{"compound": "Ca2MgZn4ON4", "space_group": "No. 11", "system": "(11-5) surface", "method": "r2SCAN", "surface energy [J/m2]": 1.1}
{"compound": "Sm2SbSi6N11", "space_group": "No. 100", "system": "(201) surface", "method": "r2SCAN", "surface energy [J/m2]": 1.8}
{"compound": "MgAs2", "space_group": "No. 98", "system": "(101) surface", "method": "r2SCAN", "surface energy [J/m2]": 0.7}
{"compound": "PON", "space_group": "No. 46", "system": "(110) surface", "method": "r2SCAN", "remark": "may be polar", "surface energy [J/m2]": 1.8}
{"compound": "Sc5Se4", "space_group": "No. 166", "system": "(10-10) surface", "method": "PBEsol", "surface energy [J/m2]": 0.9}
{"compound": "KAuH3", "space_group": "No. 139", "system": "(112) surface", "method": "r2SCAN+rVV10", "surface energy [J/m2]": 0.3}
{"compound": "HgZn2Te3", "space_group": "No. 36", "system": "(010) surface", "method": "r2SCAN", "surface energy [J/m2]": 0.2}
{"compound": "LaSm2Th4N7", "space_group": "No. 1", "system": "(21-1) surface", "method": "r2SCAN", "surface energy [J/m2]": 1.1}
{"compound": "Mo2Tc", "space_group": "No. 139", "system": "(101) surface", "method": "r2SCAN+rVV10", "surface energy [J/m2]": 3.5}
{"compound": "Si2C", "space_group": "No. 96", "system": "(112) surface", "method": "r2SCAN", "remark": "may be polar", "surface energy [J/m2]": 1.7}
{"compound": "Tl2Ga4Te9", "space_group": "P4/m", "system": "(121) surface", "method": "r2SCAN", "surface energy [J/m2]": 0.2}
{"compound": "ordered Ta0.75Nb0.25N", "space_group": "No. 187", "system": "(11-20) surface", "method": "r2SCAN", "surface energy [J/m2]": 3.2}
{"compound": "HgGaAlGeAs4", "space_group": "No. 7", "system": "(100) surface", "method": "r2SCAN", "surface energy [J/m2]": 0.5}
{"compound": "Pb3Bi2Te6", "space_group": "No. 151", "system": "(11-23) surface", "method": "r2SCAN+rVV10", "surface energy [J/m2]": 0.4}
{"compound": "Cs2PtIr2Te6", "space_group": "No. 162", "system": "(0001) surface", "method": "r2SCAN+rVV10", "surface energy [J/m2]": 0.3}
{"compound": "CaLa3Rh4O14", "space_group": "Pmma", "system": "(101) surface", "method": "r2SCAN", "surface energy [J/m2]": 1.0}